CsRbAgSb (space group Ama2) ((001) biaxial strain, ε = -1.5%) was studied in r2SCAN meta-GGA, where its longest center-to-vertex distance in the Ag coordination polyhedron equals 2.688 angstrom and its relative change in the (001) interplanar spacing equals 0.826 %.
Ag4S3O3 (space group P1) ((100) biaxial strain, ε = -2%) was studied in r2SCAN meta-GGA, where its longest center-to-vertex distance in the Ag coordination polyhedron equals 2.342 angstrom and its relative change in the (100) interplanar spacing equals 3.929 %.